α-cristobalite SiO<sub>2</sub>(101) with 4.9 Q³ silanols/nm², C atom (in C5H9N2, which has no bond to the surface; bonded to H, C and N; one of 2 alike) of reacted 1,3-dimethylimidazol-2-ylidene (turned into C5H9N2 (with H from the slab, with no bond to the surface)), coverage 0.61 per nm² / r2SCAN on r2SCAN+rVV10 geometries (remark: other products may be lower) / ground-state Bader charge of C: 0.49 e / Bader charge on C in the core-hole state, including the charge of the hole: -0.78 e / Bader electrons gained by the adsorbate upon core-hole creation (overestimates the charge transfer): 0.09
O(2×2)/Ru(0001) surface with hcp-site O at 1/4 ML coverage, C atom (bonded to 2 H, C and Al; one of 3 alike) of intact adsorbed AlEt3, coverage 0.99 per nm² / r2SCAN on r2SCAN+rVV10 geometries / ground-state Bader charge of C: -0.59 e / Bader charge on C in the core-hole state, including the charge of the hole: -1.31 e / Bader electrons gained by the adsorbate upon core-hole creation (overestimates the charge transfer): 0.38
HfO<sub>2</sub>(-111) (monoclinic, hydroxylated, 2.3 terminal OH nm⁻² + 2.3 bridging OH nm⁻²), C atom (in C12H14Hf; bonded to H, 2 C and Hf; one of 8 alike) of the adsorbed product of the step O-H* + O-Hf(MeCp)2(OMe)* → (O)2Hf(MeCp)2* + MeOH (earlier: Hf(MeCp)2Me(OMe) binds at O-H and loses Me as CH4), coverage 0.76 per nm² / r2SCAN on r2SCAN+rVV10 geometries (remark: the product may have lower forms) / ground-state Bader charge of C: -0.20 e / Bader charge on C in the core-hole state, including the charge of the hole: -1.28 e / Bader electrons gained by the adsorbate upon core-hole creation (overestimates the charge transfer): 0.16 / range of initial-state C 1s core-level shifts among like atoms (max − min): 0.33 eV
clean (110) surface of molybdenum, C atom (bonded to 2 H and 2 C; C-C 1.51 to 1.52 Å) of intact adsorbed BuNH2, coverage 0.89 per nm² / r2SCAN on r2SCAN+rVV10 geometries / ground-state Bader charge of C: 0.05 e / Bader charge on C in the core-hole state, including the charge of the hole: -1.10 e / Bader electrons gained by the adsorbate upon core-hole creation (overestimates the charge transfer): 0.40